Computed values

- Si-I, C–Sn complex (Cᵢ–Sn_Si), charge 0, Cs symmetry, local vibrational mode: the highest of 3: HSE06 at r2SCAN's lattice harmonic vibrational frequency (64-site supercell, single k-point) 1063 1/cm